Q: What does r2SCAN give for iron impurity atoms dissolved in RhAl in Pm-3m (chemical potentials bounded by the elemental phases or spontaneous vacancy formation, competing compounds not considered) (remark: this method missed its lab check)?
A: The Rh-rich equilibrium activation enthalpy of diffusion via V_Al, with its most stable site as the zero of energy is 2.60 eV and the Al-rich equilibrium activation enthalpy of diffusion via V_Al, with its most stable site as the zero of energy is 5.99 eV.